{"formula": "Mg2Ni", "sg": "Fm-3m, cubic", "xc": "PET-OMat-S (machine-learned potential)", "E − E(P6222) [meV atom⁻¹]": 218.8}
{"formula": "zirconium digermanide", "sg": "P6/mmm, hexagonal", "xc": "RPA@r2SCAN", "E − E(P6222) [meV atom⁻¹]": 451.5}